Calculated properties

| Crystal | Symmetry | System | Method | Remark | Result |
|---|---|---|---|---|---|
| Au₄GeSb₃ | Pm-3m | - | LAK | - | DOS within ~0.4 eV of E_F 0.421 states/eV per atom |
| Zn₅Ag₂Ni | I4/mmm | neutral zinc monovacancy (12-fold site), 32-atom supercell | r2SCAN+rVV10 | - | DOS within ~0.4 eV of E_F 0.259 states/eV per atom |
| kotulskite (palladium monotelluride) | - | - | rSCAN | - | DOS within ~0.4 eV of E_F 0.506 states/eV per atom |
| Hf3Ta2S2Se8 | Cm | neutral Hf vacancy (site 3 of 3), 30-atom cell | MS-PBEl | - | DOS within ~0.4 eV of E_F 0.238 states/eV per atom |
| Ga₄Ni₃CoY₂ | P-4m2 | neutral gallium monovacancy (site 1 of 3), 30-atom supercell | PBEsol | - | DOS within ~0.4 eV of E_F 0.669 states/eV per atom |
| Al₄GaSe₇ | Pmn2₁ | - | r2SCAN+SOC | doubtful: the average over energy may be far from the value at the Fermi level itself, and can even change the other way | DOS within ~0.4 eV of E_F 0.229 states/eV per atom |
| UFe8Al4 | C2/m | Sn substituting for Al, 1 in 8 | r2SCAN | doubtful | DOS within ~0.4 eV of E_F 0.712 states/eV per atom; spin polarization near the Fermi level -40.59 %; total spin magnetic moment of the cell 29.73 μB; maximum local spin moment 2.574 μB |
| iron | Fm-3m | - | HSE12s | doubtful | DOS within ~0.4 eV of E_F 0.496 states/eV per atom |
| PtRh₃ | I4/mmm | neutral rhodium monovacancy (site 1 of 2), 32-atom supercell | r2SCAN | - | DOS within ~0.4 eV of E_F 1.466 states/eV per atom |
| TiV2Mn | Immm | neutral Mn vacancy, 36-atom cell | r2SCAN | - | DOS within ~0.4 eV of E_F 1.020 states/eV per atom |
| BiSb2GaTe6 | Cm | neutral Te vacancy (site 4 of 6), 30-atom cell | LDA | doubtful: the average over energy may be far from the value at the Fermi level itself, and can even change the other way | DOS within ~0.4 eV of E_F 0.313 states/eV per atom |
| Au₄HfMg₃ | P4/mmm | lithium substituting for magnesium (site 1 of 2), 1/12 substitution | PBEsol | - | DOS within ~0.4 eV of E_F 0.455 states/eV per atom |
| V₂ZnO₄ | I4₁/amd | bismuth substituting for vanadium, 1/8 substitution | LDA | - | DOS within ~0.4 eV of E_F 0.570 states/eV per atom; total spin magnetic moment of the cell 0.099 μB; maximum local spin moment 1.653 μB |
| PdTa₂S₆ | C2/m | ruthenium substituting for tantalum, 1/6 substitution | r2SCAN+D3(BJ) | - | DOS within ~0.4 eV of E_F 0.172 states/eV per atom |
| Mo₃Nb₂Se₁₀ | - | tantalum substituting for niobium (site 2 of 2) in a sheet, 1/4 substitution | PBEsol | - | DOS within ~0.4 eV of E_F 0.385 states/eV per atom |
| GaTiMg₂ | P4/mmm | neutral titanium monovacancy, 32-atom supercell | LDA | - | DOS within ~0.4 eV of E_F 0.591 states/eV per atom |
| NiRhMo₂ | Pmmm | - | HSE06 | - | DOS within ~0.4 eV of E_F 0.540 states/eV per atom |
| Ba2CaAu | R3m | Rb substituting for Ba (12-fold site), 7.14% Rb | r2SCAN+SOC | - | DOS within ~0.4 eV of E_F 1.028 states/eV per atom |
| TiTaNbRu3 | P4mm | neutral Nb-on-Ta antisite, 24-atom cell | vdW-DF-cx | - | DOS within ~0.4 eV of E_F 0.786 states/eV per atom |
| Ni2CuSb | Fm-3m | - | r2SCAN | - | DOS within ~0.4 eV of E_F 0.485 states/eV per atom |
| VCuAl | P4/nmm | W substituting for V, 1 in 8 | PBEsol | - | DOS within ~0.4 eV of E_F 0.532 states/eV per atom |
| NiAs-type SnPt | P6₃/mmc | - | r2SCAN+SOC | - | DOS within ~0.4 eV of E_F 0.342 states/eV per atom |
| GaPtRh₆ | C2/m | - | r2SCAN+rVV10 | - | DOS within ~0.4 eV of E_F 1.162 states/eV per atom |
| UMo6S8 | R-3 | - | SOGGA | - | DOS within ~0.4 eV of E_F 0.514 states/eV per atom; spin polarization near the Fermi level 78.61 %; maximum local spin moment 2.121 μB |
| Sr3CaAg4 | P4/mmm | - | r2SCAN-L | - | DOS within ~0.4 eV of E_F 0.709 states/eV per atom |
| WUN₄ | P4/mmm | - | r2SCAN+SOC | - | DOS within ~0.4 eV of E_F 0.340 states/eV per atom |
| NiLi₂O₆I | R3 | platinum substituting for nickel, 1/4 substitution | PBEsol | - | DOS within ~0.4 eV of E_F 0.284 states/eV per atom; spin polarization near the Fermi level 35.15 %; total spin magnetic moment of the cell 4.016 μB; maximum local spin moment 0.967 μB |
| Hf3Ta2S5Se5 | P3m1 | - | r2SCAN+D3(BJ) | - | DOS within ~0.4 eV of E_F 0.310 states/eV per atom |
| Al₇Zn₂Y₃ | C2/m | - | r2SCAN+SOC | - | DOS within ~0.4 eV of E_F 0.333 states/eV per atom |
| MnTa₃Se₈ | Imm2 | - | r2SCAN | not the ground state | DOS within ~0.4 eV of E_F 0.392 states/eV per atom; spin polarization near the Fermi level -23.94 %; maximum local spin moment 3.150 μB |
| Pd₃Ca₂Si | R-3m | - | HSE06 | - | DOS within ~0.4 eV of E_F 0.235 states/eV per atom; G_H 36.46 GPa; VRH-averaged elastic modulus E 97.23 GPa; C11 160.1 GPa; C12 59.54 GPa; C13 62.73 GPa |
| Nb₄Ba₃O₁₂ | Im-3m | - | PBEsol | doubtful: the k-mesh, or the interpolation on it, may be too coarse | DOS within ~0.4 eV of E_F 0.170 states/eV per atom |